Calculated properties

Within transition-state theory with Eckart tunneling on ωB97M-V//ωB97X-D3(BJ), the gas-phase protolysis Cu(P(CH3)3)Cp + HCOOH → Cu(P(CH3)3)(HCOO) + CpH (remark: this method missed its lab check on rates) is found to have a log10 of the high-pressure-limit rate constant (cm³ molecule⁻¹ s⁻¹) at 100 °C of -16.8, a log10 of the high-pressure-limit rate constant (cm³ molecule⁻¹ s⁻¹) at 200 °C of -16.2, a log10 of the high-pressure-limit rate constant (cm³ molecule⁻¹ s⁻¹) at 300 °C of -15.8 and a log10 of the high-pressure-limit rate constant (cm³ molecule⁻¹ s⁻¹) at 400 °C of -15.5.
the reaction of SiHCl2OCH3 with CH3OH to form SiCl2(OCH3)2 and H2 in the gas phase was studied in transition-state theory with Eckart tunneling on ωB97M-V//ωB97X-D3(BJ) (remark: this method missed its lab check on rates), where its log10 of the high-pressure-limit rate constant (cm³ molecule⁻¹ s⁻¹) at 100 °C equals -30.6, its log10 of the high-pressure-limit rate constant (cm³ molecule⁻¹ s⁻¹) at 200 °C equals -27.4, its log10 of the high-pressure-limit rate constant (cm³ molecule⁻¹ s⁻¹) at 300 °C equals -25.2 and its log10 of the high-pressure-limit rate constant (cm³ molecule⁻¹ s⁻¹) at 400 °C equals -23.6.
the reaction of GeCl2I2 with HI to form GeClI3 and HCl in the gas phase was studied in transition-state theory with Eckart tunneling on CCSD(T)//ωB97X-D3(BJ) (remark: the same calculation in ωB97M-V missed its lab check on rates; its basis overbinds saddles with such heavy atoms, so the barrier is probably too low), where its log10 of the high-pressure-limit rate constant (cm³ molecule⁻¹ s⁻¹) at 100 °C equals -33.6, its log10 of the high-pressure-limit rate constant (cm³ molecule⁻¹ s⁻¹) at 200 °C equals -29.4, its log10 of the high-pressure-limit rate constant (cm³ molecule⁻¹ s⁻¹) at 300 °C equals -26.7 and its log10 of the high-pressure-limit rate constant (cm³ molecule⁻¹ s⁻¹) at 400 °C equals -24.7.
the gas-phase reaction Hf(CH3CH(CH3)O)4 + SiH3NHSiH3 → Hf(CH3CH(CH3)O)3(N(SiH3)2) + CH3CH(CH3)OH (second reactant: a molecular model of an imide bridge; surface modeled: silicon nitride) was studied in transition-state theory with Eckart tunneling on r²SCAN-D4//ωB97X-D3(BJ) (remark: not checked against measurements; overstated, as the saddle lies below the reactants), where its log10 of the high-pressure-limit rate constant (cm³ molecule⁻¹ s⁻¹) at 100 °C equals -17.7, its log10 of the high-pressure-limit rate constant (cm³ molecule⁻¹ s⁻¹) at 200 °C equals -17.7, its log10 of the high-pressure-limit rate constant (cm³ molecule⁻¹ s⁻¹) at 300 °C equals -17.6 and its log10 of the high-pressure-limit rate constant (cm³ molecule⁻¹ s⁻¹) at 400 °C equals -17.6.
Within transition-state theory with Eckart tunneling on PW6B95-D3(BJ)//ωB97X-D3(BJ), the reaction of Si(OCH3)4 with HI to form SiI(OCH3)3 and CH3OH in the gas phase (remark: the same calculation in ωB97M-V missed its lab check on rates) is found to have a log10 of the high-pressure-limit rate constant (cm³ molecule⁻¹ s⁻¹) at 100 °C of -25.0, a log10 of the high-pressure-limit rate constant (cm³ molecule⁻¹ s⁻¹) at 200 °C of -22.6, a log10 of the high-pressure-limit rate constant (cm³ molecule⁻¹ s⁻¹) at 300 °C of -21.0 and a log10 of the high-pressure-limit rate constant (cm³ molecule⁻¹ s⁻¹) at 400 °C of -19.9.
Within transition-state theory with Eckart tunneling on ωB97M-V//ωB97X-D3(BJ), the reaction of GeH4 with (CH3)3CNH2 to form GeH3NHC(CH3)3 and H2 in the gas phase (remark: this method missed its lab check on rates) is found to have a log10 of the high-pressure-limit rate constant (cm³ molecule⁻¹ s⁻¹) at 100 °C of -40.6, a log10 of the high-pressure-limit rate constant (cm³ molecule⁻¹ s⁻¹) at 200 °C of -34.9, a log10 of the high-pressure-limit rate constant (cm³ molecule⁻¹ s⁻¹) at 300 °C of -31.2 and a log10 of the high-pressure-limit rate constant (cm³ molecule⁻¹ s⁻¹) at 400 °C of -28.5.
the gas-phase abstraction Ni(EtCp)2 + F → Ni(cyclo[C(CHCH3)CHCHCHCH])(EtCp) + HF was studied in transition-state theory with Eckart tunneling on r²SCAN-D4//ωB97X-D3(BJ) (remark: not checked against measurements; in ωB97M-V at 300 °C it's limited by collisions, so only an upper bound; overstated, as the saddle lies below the reactants), where its log10 of the high-pressure-limit rate constant (cm³ molecule⁻¹ s⁻¹) at 100 °C equals -9.3, its log10 of the high-pressure-limit rate constant (cm³ molecule⁻¹ s⁻¹) at 200 °C equals -9.2, its log10 of the high-pressure-limit rate constant (cm³ molecule⁻¹ s⁻¹) at 300 °C equals -9.2 and its log10 of the high-pressure-limit rate constant (cm³ molecule⁻¹ s⁻¹) at 400 °C equals -9.2.
Within transition-state theory with Eckart tunneling on r²SCAN-D4//ωB97X-D3(BJ), the gas-phase reaction Ru(dmpd)2 + Si(NH2)4 → Ru(dmpd)(NH2) + Si(NH2)3(CH(C(CH2)(CH3))2) (second reactant: a molecular model of an amino group; surface modeled: silicon nitride; dmpd: 2,4-dimethylpentadienyl) (remark: not checked against measurements; another of the model's groups binds in the highest saddle, which may lie too low; a lower saddle may exist) is found to have a log10 of the high-pressure-limit rate constant (cm³ molecule⁻¹ s⁻¹) at 100 °C of -42.7, a log10 of the high-pressure-limit rate constant (cm³ molecule⁻¹ s⁻¹) at 200 °C of -37.1, a log10 of the high-pressure-limit rate constant (cm³ molecule⁻¹ s⁻¹) at 300 °C of -33.5 and a log10 of the high-pressure-limit rate constant (cm³ molecule⁻¹ s⁻¹) at 400 °C of -30.9.
the gas-phase protolysis TiCpCl3 + N2H4 → Ti(NH2NH)CpCl2 + HCl was studied in transition-state theory with Eckart tunneling on PBE0-D3(BJ)//ωB97X-D3(BJ) (remark: the same calculation in ωB97M-V missed its lab check on rates; one step's saddle wasn't found in DFT), where its log10 of the high-pressure-limit rate constant (cm³ molecule⁻¹ s⁻¹) at 100 °C equals -16.7, its log10 of the high-pressure-limit rate constant (cm³ molecule⁻¹ s⁻¹) at 200 °C equals -16.6, its log10 of the high-pressure-limit rate constant (cm³ molecule⁻¹ s⁻¹) at 300 °C equals -16.5 and its log10 of the high-pressure-limit rate constant (cm³ molecule⁻¹ s⁻¹) at 400 °C equals -16.4.
the gas-phase ligand-exchange reaction SiH(OCH3)3 + AlH3 → SiH2(OCH3)2 + AlH2(CH3O) was studied in transition-state theory with Eckart tunneling on PBE0-D3(BJ)//ωB97X-D3(BJ) (remark: not checked against measurements; overstated, as the saddle lies below the reactants), where its log10 of the high-pressure-limit rate constant (cm³ molecule⁻¹ s⁻¹) at 100 °C equals -9.4, its log10 of the high-pressure-limit rate constant (cm³ molecule⁻¹ s⁻¹) at 200 °C equals -9.9, its log10 of the high-pressure-limit rate constant (cm³ molecule⁻¹ s⁻¹) at 300 °C equals -10.5 and its log10 of the high-pressure-limit rate constant (cm³ molecule⁻¹ s⁻¹) at 400 °C equals -11.0.
Within transition-state theory with Eckart tunneling on r²SCAN-D4//ωB97X-D3(BJ), the gas-phase protolysis Nb(N(CH3)2)5 + CH3CH(CH3)OH → Nb(CH3CH(CH3)O)(N(CH3)2)4 + HN(CH3)2 (remark: the same calculation in ωB97M-V missed its lab check on rates; overstated, as the saddle lies below the reactants) is found to have a log10 of the high-pressure-limit rate constant (cm³ molecule⁻¹ s⁻¹) at 100 °C of -14.5, a log10 of the high-pressure-limit rate constant (cm³ molecule⁻¹ s⁻¹) at 200 °C of -15.0, a log10 of the high-pressure-limit rate constant (cm³ molecule⁻¹ s⁻¹) at 300 °C of -15.3 and a log10 of the high-pressure-limit rate constant (cm³ molecule⁻¹ s⁻¹) at 400 °C of -15.5.
Within transition-state theory with Eckart tunneling on ωB97M-V//ωB97X-D3(BJ), the vapor-phase protolysis MoO2I2 + HN(CH3)2 -> MoO2(N(CH3)2)I + HI (remark: this method missed its lab check on rates) is found to have a log10 of the high-pressure-limit rate constant (cm³ molecule⁻¹ s⁻¹) at 100 °C of -19.2, a log10 of the high-pressure-limit rate constant (cm³ molecule⁻¹ s⁻¹) at 200 °C of -18.2, a log10 of the high-pressure-limit rate constant (cm³ molecule⁻¹ s⁻¹) at 300 °C of -17.5 and a log10 of the high-pressure-limit rate constant (cm³ molecule⁻¹ s⁻¹) at 400 °C of -17.0.